amorphous InGaZnO4 of low density (5.53 g/cm³), Zn atom (neighbours O at 1.90, 1.98 and 2.05 Å; H at 1.63 Å; nearest metal In at 3.26 Å; 1.63 Å from the defect) at an O vacancy holding two H (charge 0; as two H on metals; the missing O was bonded to 1 In, 1 Ga and 1 Zn; nearest metals Zn at 2.6 Å, In at 2.6 Å, Ga at 2.7 Å, Zn at 2.9 Å and Zn at 3.2 Å)
functional: r2SCAN
remark: not checked against measurements; a learned potential made the glass; with the core hole its sign may differ
initial-state Zn 1s core-level binding energy shift relative to the Zn average in the defect-free film: 0.22 eV
initial-state Zn 1s core-level binding energy shift relative to the same atom in the defect-free structure: 0.10 eV